{"compound": "orthorhombic BeZnTe2 (beryllium zinc telluride)", "space_group": "#31", "system": "-1.2% uniaxial strain along [001]", "method": "r2SCAN", "maximum distance from Be to its first-shell neighbors [Å]": 2.491, "average transverse strain [%]": 0.388}